{"compound": "C6H5Br3Se", "space_group": "C2/c", "method": "r²SCAN+rVV10 shifted to the HSE06 gap", "calculated absorption onset relative to the band gap [eV]": 0.11, "direct-transition absorption onset at α = 10 × 10⁴ cm⁻¹ [eV]": 2.61, "direct absorption coefficient at 589 nm [per μm]": 0.00, "ideal solar cell efficiency for a 0.5 μm thick absorber with direct absorption only [%]": 12.7}
{"compound": "CrTl2Cl5", "space_group": "P4/mmm", "method": "r²SCAN+U+rVV10 shifted to the HSE06 gap", "calculated absorption onset relative to the band gap [eV]": 0.68, "direct-transition absorption onset at α = 10 × 10⁴ cm⁻¹ [eV]": 3.86, "direct absorption coefficient at 589 nm [per μm]": 0.00, "ideal solar cell efficiency for a 0.5 μm thick absorber with direct absorption only [%]": 2.9}
{"compound": "NaCuS2O8", "space_group": "C2/m", "method": "r²SCAN shifted to the HSE06 gap", "calculated absorption onset relative to the band gap [eV]": 0.11, "direct-transition absorption onset at α = 10 × 10⁴ cm⁻¹ [eV]": 1.96, "direct absorption coefficient at 589 nm [per μm]": 19, "ideal solar cell efficiency for a 0.5 μm thick absorber with direct absorption only [%]": 24.7}
{"compound": "HfCu2NaCl8", "space_group": "P-1", "method": "r²SCAN+rVV10 shifted to the HSE06 gap", "calculated absorption onset relative to the band gap [eV]": 0.00, "direct-transition absorption onset at α = 10 × 10⁴ cm⁻¹ [eV]": 1.02, "direct absorption coefficient at 589 nm [per μm]": 0.44, "ideal solar cell efficiency for a 0.5 μm thick absorber with direct absorption only [%]": 21.6}